Simulation summary

[DFT (PBEsol)] Nb-Ru-Ni-Al compound NbRuNiAl (P4mm, tetragonal): c13 = 186.7 GPa, c33 = 251.8 GPa, c44 = 89.50 GPa, Poisson's ratio (Voigt–Reuss–Hill average) = 0.353, polycrystalline longitudinal sound velocity = 5.872 km s⁻¹, transverse sound velocity vt of the polycrystalline aggregate = 2.798 km s⁻¹
[DFT (PBEsol)] Si-III, ε_[001] = +1.5%, uniaxial: energy relative to the unstrained structure = 1.749 meV per atom, uniaxial stress (+ tensile, − compressive) = 1.951 GPa
[PET-OMat-S (machine-learned potential)] Sc-Ir-In compound ScIr2In (P4/mmm, tetragonal): volume per atom = 17 Å³ per atom
[HSE06+D3] Sc4Se3SCl4 (Fmm2, orthorhombic): mean Se–neighbor distance (4 nearest neighbors) = 2.682 Å
[DFT (PBEsol)] Co3InN (Pm-3m): volume per atom = 11 Å³ per atom
[BLYP] Nb3W5 (Cmmm): DOS within ~0.2 eV of EF = 0.474 states/eV per atom
[DFT (r2SCAN)] Ga2Te5 (I4/m), +1.2% uniaxial strain along [001]: volume per atom = 33 Å³ per atom
[SCAN+rVV10] NbMoS3Se (P3m1), -1.5% uniaxial strain along [11-20]: computed bandgap energy = 0.0 eV
[DFT-LDA] LiBaOH (P4/nmm): volume per atom = 14 Å³ per atom
[DFT (PBEsol)] In-Ni compound In5Ni (P4/mmm, tetragonal): volume per atom = 22 Å³ per atom
[DFT (PBEsol)] VGaO3 (R-3), on the lattice of VAlO3: lowest zone-centre optic mode frequency (negative when imaginary) = 38.39 cm⁻¹
[DFT (PBEsol)] Nb-Au compound NbAu3 (Pmmn, orthorhombic): DOS within ~0.2 eV of EF = 0.363 states/eV per atom, Voigt–Reuss–Hill shear modulus = 66.65 GPa, Young's modulus E in the Hill approximation = 179.6 GPa, Poisson's ratio (Voigt–Reuss–Hill average) = 0.347, polycrystalline longitudinal sound velocity = 4.128 km s⁻¹, transverse sound velocity vt of the polycrystalline aggregate = 1.996 km s⁻¹
[PET-MAD-S 1.6+D3(BJ) (machine-learned potential)] CuAu-ordered CuAlSe2 (P-4m2), +1.6% uniaxial strain along [110], other dimensions held: energy relative to the unstrained structure = 1.346 meV per atom, uniaxial stress (+ tensile, − compressive) = 1.192 GPa
[GLLB-SC] Ba-Sr-Ca-Sn compound BaSr3Ca4Sn4 (Pm, monoclinic): directional harmonic mean hole mass ⟨1/mh*⟩⁻¹ = 0.376 m_0
[hybrid DFT (HSE06)] ZnHfN2 (zinc hafnium nitride) (I-42d, tetragonal): computed bandgap energy = 3.2 eV
[DFT (PBEsol)] MgFeO2 (magnesium iron oxide) (P4/mmm, tetragonal): bulk elastic modulus = 172 GPa